RPBE run on Ge solute at the bcc Mo Σ5 (001) twist grain boundary, Γ = 1/0.99 atoms/nm² (remark: only its sign in r2SCAN was checked against measurements) finished: Rice-Wang change in work of separation per solute atom, solute at its most stable site on either fracture surface (negative if embrittling) = -1.47 eV
r2SCAN run on B solute atom at the [001] symmetric tilt Σ5 (210) grain boundary in face-centred cubic Cu, Γ = 1/0.86 atoms/nm² (remark: only its sign was checked against measurements) finished: Rice-Wang change in work of separation per solute atom, solute at its most stable site on either fracture surface (negative if embrittling) = 0.51 eV, solute-induced change in work of separation, with the solute at its most stable site on either fracture surface = 0.10 J/m2
PBEsol run on Sn at the [11̄00](112̄1) STGB in hcp Ru (tilt axis [11̄00], boundary plane (112̄1)), Γ = 1/0.84 atoms/nm² (remark: only its sign in r2SCAN was checked against measurements) finished: free-surface minus interface segregation energy per solute atom (Rice-Wang, negative = embrittling), with the solute at its as-cleaved surface site = -2.68 eV
r2SCAN run on Ru substituting for Al at the (112)[1-10] symmetric tilt grain boundary in θ-CuAl2, one solute atom per 0.83 nm² (remark: not checked against measurements; a lower, rearranged form isn't counted; the fracture surfaces are metastable) finished: Rice-Wang change in work of separation per solute atom, solute at its most stable site on either fracture surface (negative if embrittling) = 0.13 eV, solute-induced change in work of separation, with the solute at its most stable site on either fracture surface = 0.03 J/m2, E(solute at its most stable site on either fracture surface) − E(solute substituted in bulk CuAl₂) = -0.92 eV
PBEsol run on C segregated at the Σ9 (114)[11̄0] symmetric tilt grain boundary in bcc W, Γ = 1/0.85 atoms/nm² (remark: only its sign in r2SCAN was checked against measurements) finished: Rice-Wang change in work of separation per solute atom, solute at its most stable site on either fracture surface (negative if embrittling) = 0.14 eV
r2SCAN run on carbon at the coincidence-lattice interface between the (111) face of Cu and the (0001) face of Ru, area per solute 0.72 nm², surface cell ratio 13:12, relative rotation 16.1°, residual Ru strain -2.7% / -2.7% (remark: this method missed its lab check; an idealized interface, with no sites tried inside the Ru; the conductor would break within itself first) finished: change in Griffith work of interfacial separation per solute atom (Rice-Wang, negative if embrittling), solute on the copper fracture surface = 1.71 eV, change in work of separation per area for cleavage that leaves the solute on copper = 0.38 J/m2
PBEsol run on Co solute atom at the [001] symmetric tilt Σ5 (310) grain boundary in face-centred cubic Rh, Γ = 1/0.91 atoms/nm² (remark: only its sign in r2SCAN was checked against measurements) finished: free-surface minus interface segregation energy per solute atom (Rice-Wang, negative = embrittling), with the solute at its as-cleaved surface site = 0.26 eV